DFT results

Within DD-PBE0 on HSE06 geometries, Ga on As's site next to O on As's site in zinc-blende GaAs in F-43m (charge 0, spin 1/2, about C1 symmetry, nucleus: As with 4 Ga at 2.45 to 2.50 Å, 4.04 Å from the atom with the most spin) is found to have a quadrupole coupling eQVzz/h of ⁷⁵As of 17.6 MHz and a net spin on the atom (in its Voronoi cell) of 0.060 electrons.